First-principles data

zirconium ditelluride (space group P3̄m1, no. 164), I incorporated on the Te sublattice, +1% equibiaxial strain parallel to (0001), I doping level 12.5% by DFT-LDA => DOS near EF (about ±0.4 eV) 0.400 states/eV per atom
MgCo₃O₄ (space group P2/m, no. 10), Al incorporated on the Co sublattice (site 1 of 2), site fraction 1/12 by DFT (PBEsol) => DOS near EF (about ±0.4 eV) 0.674 states/eV per atom, spin polarization near the Fermi level -6.33 %, cell spin magnetic moment 2.51 μB, highest spin magnetic moment among all atomic sites 2.317 μB
NbW₃Se₂S₂Te₄ (space group Pm, no. 6) by SCAN (remark: doubtful: the average over energy may be far from the value at the Fermi level itself, and can even change the other way) => DOS near EF (about ±0.4 eV) 0.301 states/eV per atom
Mg₄GaBi (space group R3̄m, no. 166), Al incorporated on the Mg sublattice (10-fold site), site fraction 1/16 by DFT (PBEsol) => DOS near EF (about ±0.4 eV) 0.211 states/eV per atom
ZrTi₄N₅ (space group Immm, no. 71), Bi incorporated on the Ti sublattice (site 1 of 2), dopant: Bi, 25% by DFT (PBE) => DOS near EF (about ±0.4 eV) 0.398 states/eV per atom
Ta₅NbN₆ (space group Pmm2, no. 25), O incorporated on the N sublattice (site 3 of 4), site fraction 1/12 by r2SCAN+rVV10 => DOS near EF (about ±0.4 eV) 0.126 states/eV per atom
Zr₃WRu₂Si₃ (space group Amm2, no. 38), Hf incorporated on the Zr sublattice (site 1 of 2), dopant: Hf, 11.1% by DFT (PBE) => DOS near EF (about ±0.4 eV) 0.383 states/eV per atom
alpha-tungsten by DFT-LDA => DOS near EF (about ±0.4 eV) 0.492 states/eV per atom